Calculations on AlGaIn2S6 (space group No. 146) with DFT-PBE yield an electron effective mass m* of 0.11 mₑ.
Calculations on CuHFCl (space group No. 160) with DFT (LDA) yield an electron effective mass m* of 0.34 mₑ.
With rVV10, we obtain for W3MoTe8 (space group P-6m2) (remark: doubtful) an electron effective mass m* of 0.51 mₑ.
With PBE+D3, we obtain for Al5P3As2 (space group No. 119) (remark: doubtful) an electron effective mass m* of 0.38 mₑ.
Calculations on ZnThSe3 (space group No. 63) with DFT-r2SCAN yield an electron effective mass m* of 0.29 mₑ.
Calculations on K3TaNb2O9 (space group Amm2) (+4.5% biaxial strain in the (100) plane) with DFT-PBEsol yield an electron effective mass m* of 0.62 mₑ.
Calculations on ScGe2NbO8 (space group No. 82) ([001] axis strained uniaxially by -1%) with DFT-PBEsol (remark: doubtful) yield an electron effective mass m* of 2.02 mₑ.
With DFT-PBE, we obtain for NbAlSr2O6 (space group No. 123) ([100] axis strained uniaxially by +1.5%) an electron effective mass m* of 0.41 mₑ.
With TASK, we obtain for InKS2 (space group No. 166) (+1.5% (0001) biaxial strain, out-of-plane dimension fixed) an electron effective mass m* of 0.53 mₑ.
With DFT-PBE, we obtain for WTiZnO6 (space group No. 8) ([100] axis strained uniaxially by +2%) an electron effective mass m* of 1.50 mₑ.
Calculations on Ba3HfSn2O9 (space group P4/mmm) (+1% uniaxial strain along [110]) with DFT-PBEsol yield an electron effective mass m* of 0.25 mₑ.
With PW91, we obtain for TaAlSr2O6 (space group No. 123) an electron effective mass m* of 0.42 mₑ.
With DFT-PBEsol, we obtain for TiZrPb2O6 (space group No. 38) (+2% [100] uniaxial strain, lateral dimensions fixed) (remark: doubtful) an electron effective mass m* of 0.31 mₑ.
With DFT-PBE, we obtain for Cs2PbCdBr6 (space group Pmm2) an electron effective mass m* of 0.35 mₑ.
With PBE+D3(BJ), we obtain for Mo3WS8 (space group No. 187) (+1% (0001) biaxial strain, out-of-plane dimension fixed) an electron effective mass m* of 0.64 mₑ.
With r²SCAN+D3(BJ), we obtain for Bi2Y2Se3Te3 (space group No. 8) (-4.5% isotropic strain within the (100) plane) (remark: doubtful) an electron effective mass m* of 0.64 mₑ.